Relaxed structures from a DFT study of the reaction C2H2(g) → C2H2* (addition to dangling bonds; one C atom bonds to each site) at the two atoms of one dimer (bare C and bare C) on otherwise H-covered diamond(001)-2×1

They can include metastable forms and reference structures, such as a clean host or a free molecule. Learned potentials proposed many of the starting structures, and made any amorphous part.

A slab (C114H32), relaxed in r2SCAN+rVV10 with the first 48 atoms held:
146
Lattice="10.0618 0 0 0 10.0618 0 0 0 22.5" pbc="T T F"
H 0 2.59 6
H 2.515 2.59 6
H 5.031 2.59 6
H 7.546 2.59 6
H 0 4.957 6
H 2.515 4.957 6
H 5.031 4.957 6
H 7.546 4.957 6
H 0 7.62 6
H 2.515 7.62 6
H 5.031 7.62 6
H 7.546 7.62 6
H 0 9.988 6
H 2.515 9.988 6
H 5.031 9.988 6
H 7.546 9.988 6
C 0 2.973 7.01
C 2.515 2.973 7.01
C 5.031 2.973 7.01
C 7.546 2.973 7.01
C 0 4.573 7.01
C 2.515 4.573 7.01
C 5.031 4.573 7.01
C 7.546 4.573 7.01
C 0 8.004 7.01
C 2.515 8.004 7.01
C 5.031 8.004 7.01
C 7.546 8.004 7.01
C 0 9.604 7.01
C 2.515 9.604 7.01
C 5.031 9.604 7.01
C 7.546 9.604 7.01
C 1.258 0 7.785
C 3.773 0 7.785
C 6.289 0 7.785
C 8.804 0 7.785
C 1.258 2.515 7.785
C 3.773 2.515 7.785
C 6.289 2.515 7.785
C 8.804 2.515 7.785
C 1.258 5.031 7.785
C 3.773 5.031 7.785
C 6.289 5.031 7.785
C 8.804 5.031 7.785
C 1.258 7.546 7.785
C 3.773 7.546 7.785
C 6.289 7.546 7.785
C 8.804 7.546 7.785
C 1.265 1.258 8.624
C 3.764 1.256 8.619
C 6.298 1.256 8.619
C 8.797 1.258 8.624
C 1.265 6.288 8.624
C 3.764 6.291 8.619
C 6.298 6.291 8.619
C 8.797 6.288 8.624
C 1.268 3.773 8.785
C 3.762 3.773 8.783
C 6.3 3.773 8.783
C 8.794 3.773 8.785
C 1.267 8.804 8.783
C 3.763 8.804 8.783
C 6.299 8.804 8.782
C 8.795 8.804 8.783
C 5.031 1.248 9.485
C 0 1.258 9.499
C 0 6.288 9.499
C 5.031 6.298 9.485
C 2.516 1.257 9.601
C 7.546 1.257 9.601
C 0 3.773 9.588
C 5.031 3.773 9.584
C 2.516 6.289 9.601
C 7.546 6.289 9.601
C 0 8.804 9.587
C 5.031 8.804 9.586
C 2.517 3.773 9.693
C 7.545 3.773 9.693
C 2.515 8.804 9.687
C 7.547 8.804 9.687
C 0 0.015 10.394
C 5.031 0.013 10.391
C 0 2.501 10.395
C 5.031 2.478 10.373
C 0 5.046 10.395
C 5.031 5.069 10.373
C 0 7.532 10.394
C 5.031 7.533 10.39
C 2.515 0.012 10.574
C 7.547 0.012 10.574
C 2.514 2.503 10.582
C 7.548 2.503 10.583
C 2.514 5.044 10.582
C 7.548 5.043 10.583
C 2.515 7.534 10.574
C 7.547 7.534 10.574
C 1.168 0.014 11.384
C 3.863 0.012 11.382
C 6.199 0.012 11.382
C 8.893 0.015 11.385
C 1.167 2.501 11.386
C 3.86 2.487 11.397
C 6.201 2.487 11.396
C 8.896 2.502 11.386
C 1.167 5.045 11.386
C 8.896 5.045 11.386
C 3.86 5.06 11.397
C 6.201 5.06 11.396
C 1.168 7.532 11.384
C 3.863 7.535 11.382
C 6.199 7.535 11.382
C 8.893 7.532 11.385
C 4.337 3.773 12.049
C 5.725 3.773 12.053
C 4.223 1.246 12.217
C 5.84 1.245 12.218
C 0.811 1.257 12.21
C 9.25 1.258 12.21
C 0.813 3.773 12.184
C 9.249 3.773 12.185
C 0.811 6.289 12.21
C 4.223 6.301 12.217
C 5.84 6.301 12.217
C 9.25 6.289 12.21
C 0.812 8.804 12.181
C 4.218 8.804 12.178
C 5.844 8.804 12.178
C 9.249 8.804 12.181
H 3.789 1.244 13.221
H 6.275 1.242 13.221
H 1.246 1.257 13.214
H 8.815 1.261 13.215
H 1.243 3.773 13.19
H 8.823 3.773 13.191
H 1.246 6.289 13.214
H 3.789 6.302 13.221
H 6.275 6.304 13.22
H 8.815 6.286 13.215
H 1.236 8.805 13.19
H 3.794 8.805 13.186
H 6.268 8.804 13.186
H 8.825 8.804 13.19
H 6.298 3.761 14.487
C 7.051 3.745 15.246
C 7.921 3.724 16.072
H 8.689 3.707 16.807

A slab (C114H32), relaxed in r2SCAN+rVV10 with the first 48 atoms held:
146
Lattice="10.0618 0 0 0 10.0618 0 0 0 22.5" pbc="T T F"
H 0 2.59 6
H 2.515 2.59 6
H 5.031 2.59 6
H 7.546 2.59 6
H 0 4.957 6
H 2.515 4.957 6
H 5.031 4.957 6
H 7.546 4.957 6
H 0 7.62 6
H 2.515 7.62 6
H 5.031 7.62 6
H 7.546 7.62 6
H 0 9.988 6
H 2.515 9.988 6
H 5.031 9.988 6
H 7.546 9.988 6
C 0 2.973 7.01
C 2.515 2.973 7.01
C 5.031 2.973 7.01
C 7.546 2.973 7.01
C 0 4.573 7.01
C 2.515 4.573 7.01
C 5.031 4.573 7.01
C 7.546 4.573 7.01
C 0 8.004 7.01
C 2.515 8.004 7.01
C 5.031 8.004 7.01
C 7.546 8.004 7.01
C 0 9.604 7.01
C 2.515 9.604 7.01
C 5.031 9.604 7.01
C 7.546 9.604 7.01
C 1.258 0 7.785
C 3.773 0 7.785
C 6.289 0 7.785
C 8.804 0 7.785
C 1.258 2.515 7.785
C 3.773 2.515 7.785
C 6.289 2.515 7.785
C 8.804 2.515 7.785
C 1.258 5.031 7.785
C 3.773 5.031 7.785
C 6.289 5.031 7.785
C 8.804 5.031 7.785
C 1.258 7.546 7.785
C 3.773 7.546 7.785
C 6.289 7.546 7.785
C 8.804 7.546 7.785
C 1.265 1.258 8.622
C 3.765 1.258 8.622
C 6.296 1.258 8.622
C 8.797 1.258 8.622
C 1.265 6.289 8.622
C 3.765 6.288 8.622
C 6.296 6.288 8.622
C 8.797 6.289 8.622
C 1.267 3.773 8.783
C 3.764 3.773 8.785
C 6.298 3.773 8.785
C 8.794 3.773 8.783
C 1.267 8.804 8.782
C 3.763 8.804 8.781
C 6.299 8.804 8.781
C 8.795 8.804 8.782
C 0 1.258 9.497
C 5.031 1.258 9.498
C 0 6.289 9.497
C 5.031 6.288 9.498
C 2.515 1.257 9.597
C 7.547 1.257 9.597
C 0 3.773 9.586
C 5.031 3.773 9.592
C 2.515 6.289 9.597
C 7.547 6.289 9.597
C 0 8.804 9.586
C 5.031 8.804 9.583
C 2.516 3.773 9.688
C 7.546 3.773 9.688
C 2.515 8.804 9.685
C 7.547 8.804 9.685
C 0 0.015 10.392
C 5.031 0.014 10.389
C 0 2.5 10.392
C 5.031 2.501 10.398
C 0 5.046 10.392
C 5.031 5.046 10.398
C 0 7.532 10.392
C 5.031 7.533 10.389
C 2.515 0.012 10.571
C 7.547 0.012 10.571
C 2.513 2.5 10.573
C 7.549 2.5 10.573
C 2.513 5.046 10.573
C 7.549 5.046 10.573
C 2.515 7.535 10.571
C 7.547 7.535 10.571
C 1.169 0.014 11.382
C 3.862 0.012 11.379
C 6.199 0.013 11.379
C 8.893 0.014 11.382
C 1.168 2.501 11.382
C 3.853 2.495 11.392
C 6.209 2.495 11.392
C 8.894 2.501 11.382
C 1.168 5.046 11.382
C 8.894 5.046 11.382
C 3.853 5.052 11.392
C 6.209 5.052 11.392
C 1.169 7.532 11.382
C 3.862 7.534 11.379
C 6.199 7.534 11.379
C 8.893 7.532 11.382
C 4.219 1.249 12.207
C 5.843 1.249 12.207
C 0.811 1.257 12.206
C 9.25 1.258 12.206
C 0.814 3.773 12.179
C 4.216 3.773 12.176
C 5.846 3.773 12.176
C 9.248 3.773 12.179
C 0.812 6.289 12.206
C 4.219 6.297 12.207
C 5.843 6.297 12.207
C 9.25 6.289 12.206
C 0.813 8.804 12.179
C 4.218 8.804 12.175
C 5.844 8.804 12.175
C 9.249 8.804 12.179
H 3.791 1.24 13.214
H 6.27 1.24 13.214
H 1.248 1.258 13.211
H 8.814 1.259 13.211
H 1.241 3.773 13.187
H 8.821 3.773 13.187
H 1.248 6.288 13.211
H 3.792 6.306 13.214
H 6.27 6.307 13.214
H 8.814 6.288 13.211
H 1.238 8.805 13.188
H 3.793 8.805 13.184
H 6.268 8.804 13.184
H 8.824 8.804 13.188
C 4.361 3.773 13.69
C 5.7 3.774 13.69
H 3.631 3.774 14.494
H 6.43 3.772 14.494

A slab (C114H32), relaxed in r2SCAN+rVV10 with the first 48 atoms held:
146
Lattice="10.0618 0 0 0 10.0618 0 0 0 22.5" pbc="T T F"
H 0 2.59 6
H 2.515 2.59 6
H 5.031 2.59 6
H 7.546 2.59 6
H 0 4.957 6
H 2.515 4.957 6
H 5.031 4.957 6
H 7.546 4.957 6
H 0 7.62 6
H 2.515 7.62 6
H 5.031 7.62 6
H 7.546 7.62 6
H 0 9.988 6
H 2.515 9.988 6
H 5.031 9.988 6
H 7.546 9.988 6
C 0 2.973 7.01
C 2.515 2.973 7.01
C 5.031 2.973 7.01
C 7.546 2.973 7.01
C 0 4.573 7.01
C 2.515 4.573 7.01
C 5.031 4.573 7.01
C 7.546 4.573 7.01
C 0 8.004 7.01
C 2.515 8.004 7.01
C 5.031 8.004 7.01
C 7.546 8.004 7.01
C 0 9.604 7.01
C 2.515 9.604 7.01
C 5.031 9.604 7.01
C 7.546 9.604 7.01
C 1.258 0 7.785
C 3.773 0 7.785
C 6.289 0 7.785
C 8.804 0 7.785
C 1.258 2.515 7.785
C 3.773 2.515 7.785
C 6.289 2.515 7.785
C 8.804 2.515 7.785
C 1.258 5.031 7.785
C 3.773 5.031 7.785
C 6.289 5.031 7.785
C 8.804 5.031 7.785
C 1.258 7.546 7.785
C 3.773 7.546 7.785
C 6.289 7.546 7.785
C 8.804 7.546 7.785
C 1.265 1.258 8.624
C 3.764 1.256 8.619
C 6.298 1.256 8.619
C 8.797 1.258 8.624
C 1.265 6.288 8.624
C 3.764 6.291 8.619
C 6.298 6.291 8.619
C 8.797 6.288 8.624
C 1.268 3.773 8.785
C 3.762 3.773 8.783
C 6.3 3.773 8.783
C 8.794 3.773 8.785
C 1.267 8.804 8.783
C 3.763 8.804 8.783
C 6.299 8.804 8.782
C 8.795 8.804 8.783
C 5.031 1.248 9.485
C 0 1.258 9.499
C 0 6.288 9.499
C 5.031 6.298 9.485
C 2.516 1.257 9.601
C 7.546 1.257 9.601
C 0 3.773 9.588
C 5.031 3.773 9.584
C 2.516 6.289 9.601
C 7.546 6.289 9.601
C 0 8.804 9.587
C 5.031 8.804 9.586
C 2.517 3.773 9.693
C 7.545 3.773 9.693
C 2.515 8.804 9.687
C 7.547 8.804 9.687
C 0 0.015 10.394
C 5.031 0.013 10.39
C 0 2.501 10.395
C 5.031 2.478 10.373
C 0 5.046 10.395
C 5.031 5.069 10.373
C 0 7.532 10.394
C 5.031 7.533 10.39
C 2.515 0.012 10.574
C 7.547 0.012 10.574
C 2.514 2.503 10.582
C 7.548 2.503 10.583
C 2.514 5.044 10.582
C 7.548 5.043 10.583
C 2.515 7.534 10.574
C 7.547 7.534 10.574
C 1.168 0.014 11.384
C 3.863 0.012 11.382
C 6.199 0.012 11.382
C 8.893 0.015 11.385
C 1.167 2.501 11.386
C 3.86 2.487 11.397
C 6.201 2.487 11.396
C 8.896 2.502 11.386
C 1.167 5.045 11.386
C 8.896 5.045 11.386
C 3.86 5.06 11.397
C 6.201 5.06 11.396
C 1.168 7.532 11.384
C 3.863 7.535 11.382
C 6.199 7.535 11.382
C 8.893 7.532 11.385
C 4.337 3.773 12.049
C 5.725 3.773 12.053
C 4.223 1.245 12.217
C 5.84 1.245 12.218
C 0.811 1.257 12.21
C 9.25 1.258 12.211
C 0.813 3.773 12.184
C 9.249 3.773 12.185
C 0.811 6.289 12.21
C 4.223 6.301 12.217
C 5.84 6.301 12.217
C 9.25 6.289 12.21
C 0.812 8.804 12.181
C 4.218 8.804 12.178
C 5.844 8.804 12.178
C 9.249 8.804 12.181
H 3.789 1.244 13.221
H 6.275 1.242 13.221
H 1.246 1.257 13.214
H 8.815 1.261 13.215
H 1.243 3.773 13.19
H 8.823 3.773 13.191
H 1.246 6.289 13.214
H 3.789 6.302 13.221
H 6.275 6.304 13.22
H 8.815 6.286 13.215
H 1.236 8.805 13.19
H 3.794 8.805 13.186
H 6.268 8.804 13.186
H 8.825 8.804 13.19
H 6.282 3.736 14.501
C 7.046 3.699 15.248
C 7.929 3.654 16.059
H 8.709 3.615 16.781
